Computed values

binary-encounter-Bethe (BEB) theory on G0W0 levels//ωB97X-D3(BJ) predicts that gaseous V(vinyl)4 (name: tetravinylvanadium) (remark: not checked against measurements) has an electron-impact ionization rate coefficient (Maxwellian electrons, kT = 2 eV) of 9.7e-16 m³/s, an electron-impact ionization rate coefficient (Maxwellian electrons, kT = 3 eV) of 7.1e-15 m³/s, an electron-impact ionization rate coefficient (Maxwellian electrons, kT = 5 eV) of 4.1e-14 m³/s and an electron-impact ionization rate coefficient (Maxwellian electrons, kT = 10 eV) of 2e-13 m³/s.
binary-encounter-Bethe (BEB) theory on G0W0 levels//ωB97X-D3(BJ) predicts that gaseous GaMe2(NMe3) (name: dimethyl(trimethylamine)gallium) (remark: not checked against measurements) has an electron-impact ionization rate coefficient (Maxwellian electrons, kT = 2 eV) of 1.6e-15 m³/s, an electron-impact ionization rate coefficient (Maxwellian electrons, kT = 3 eV) of 7.8e-15 m³/s, an electron-impact ionization rate coefficient (Maxwellian electrons, kT = 5 eV) of 3.7e-14 m³/s and an electron-impact ionization rate coefficient (Maxwellian electrons, kT = 10 eV) of 1.7e-13 m³/s.
binary-encounter-Bethe (BEB) theory on G0W0 levels//ωB97X-D3(BJ) predicts that gaseous LiCp (name: (cyclopentadienyl)lithium) (remark: not checked against measurements) has an electron-impact ionization rate coefficient (Maxwellian electrons, kT = 2 eV) of 1e-15 m³/s, an electron-impact ionization rate coefficient (Maxwellian electrons, kT = 3 eV) of 5.7e-15 m³/s, an electron-impact ionization rate coefficient (Maxwellian electrons, kT = 5 eV) of 2.8e-14 m³/s and an electron-impact ionization rate coefficient (Maxwellian electrons, kT = 10 eV) of 1.2e-13 m³/s.
binary-encounter-Bethe (BEB) theory on G0W0 levels//ωB97X-D3(BJ) predicts that gaseous WOBr3 (name: tribromooxotungsten) (remark: not checked against measurements) has an electron-impact ionization rate coefficient (Maxwellian electrons, kT = 2 eV) of 5.6e-16 m³/s, an electron-impact ionization rate coefficient (Maxwellian electrons, kT = 3 eV) of 4.5e-15 m³/s, an electron-impact ionization rate coefficient (Maxwellian electrons, kT = 5 eV) of 2.9e-14 m³/s and an electron-impact ionization rate coefficient (Maxwellian electrons, kT = 10 eV) of 1.4e-13 m³/s.
binary-encounter-Bethe (BEB) theory on Hartree-Fock orbitals with an ωB97M-V threshold gives gaseous MnCp(CO)(OH2) (name: aqua(carbonyl)(cyclopentadienyl)manganese) (remark: not checked against measurements; a ground state's spin is unsure) an electron-impact ionization rate coefficient (Maxwellian electrons, kT = 2 eV) of 1.4e-15 m³/s, an electron-impact ionization rate coefficient (Maxwellian electrons, kT = 3 eV) of 6.7e-15 m³/s, an electron-impact ionization rate coefficient (Maxwellian electrons, kT = 5 eV) of 3.1e-14 m³/s and an electron-impact ionization rate coefficient (Maxwellian electrons, kT = 10 eV) of 1.4e-13 m³/s.
binary-encounter-Bethe (BEB) theory on G0W0 levels//ωB97X-D3(BJ) predicts that gaseous LaCl2(OEt) (name: dichloro(ethoxo)lanthanum) (remark: not checked against measurements) has an electron-impact ionization rate coefficient (Maxwellian electrons, kT = 2 eV) of 5.2e-16 m³/s, an electron-impact ionization rate coefficient (Maxwellian electrons, kT = 3 eV) of 4.5e-15 m³/s, an electron-impact ionization rate coefficient (Maxwellian electrons, kT = 5 eV) of 2.9e-14 m³/s and an electron-impact ionization rate coefficient (Maxwellian electrons, kT = 10 eV) of 1.5e-13 m³/s.
binary-encounter-Bethe (BEB) theory on G0W0 levels//ωB97X-D3(BJ) gives gaseous CFI2 (name: fluorodiiodomethyl radical) (remark: not checked against measurements) an electron-impact ionization rate coefficient (Maxwellian electrons, kT = 2 eV) of 6.2e-16 m³/s, an electron-impact ionization rate coefficient (Maxwellian electrons, kT = 3 eV) of 4.4e-15 m³/s, an electron-impact ionization rate coefficient (Maxwellian electrons, kT = 5 eV) of 2.5e-14 m³/s and an electron-impact ionization rate coefficient (Maxwellian electrons, kT = 10 eV) of 1.1e-13 m³/s.
binary-encounter-Bethe (BEB) theory on G0W0 levels//ωB97X-D3(BJ) predicts that gaseous NHSiMe3 (name: trimethylsilylaminyl radical) (remark: not checked against measurements) has an electron-impact ionization rate coefficient (Maxwellian electrons, kT = 2 eV) of 2.7e-16 m³/s, an electron-impact ionization rate coefficient (Maxwellian electrons, kT = 3 eV) of 2.6e-15 m³/s, an electron-impact ionization rate coefficient (Maxwellian electrons, kT = 5 eV) of 1.9e-14 m³/s and an electron-impact ionization rate coefficient (Maxwellian electrons, kT = 10 eV) of 1e-13 m³/s.
binary-encounter-Bethe (BEB) theory on G0W0 levels//ωB97X-D3(BJ) predicts that gaseous AlCl2(NEt2) (name: dichloro(diethylamido)aluminium) (remark: not checked against measurements) has an electron-impact ionization rate coefficient (Maxwellian electrons, kT = 2 eV) of 4.6e-16 m³/s, an electron-impact ionization rate coefficient (Maxwellian electrons, kT = 3 eV) of 4.1e-15 m³/s, an electron-impact ionization rate coefficient (Maxwellian electrons, kT = 5 eV) of 2.9e-14 m³/s and an electron-impact ionization rate coefficient (Maxwellian electrons, kT = 10 eV) of 1.6e-13 m³/s.
binary-encounter-Bethe (BEB) theory on G0W0 levels//ωB97X-D3(BJ) predicts that gaseous SiFBr (name: bromofluorosilylene) (remark: not checked against measurements) has an electron-impact ionization rate coefficient (Maxwellian electrons, kT = 2 eV) of 2.4e-16 m³/s, an electron-impact ionization rate coefficient (Maxwellian electrons, kT = 3 eV) of 2e-15 m³/s, an electron-impact ionization rate coefficient (Maxwellian electrons, kT = 5 eV) of 1.3e-14 m³/s and an electron-impact ionization rate coefficient (Maxwellian electrons, kT = 10 eV) of 6.3e-14 m³/s.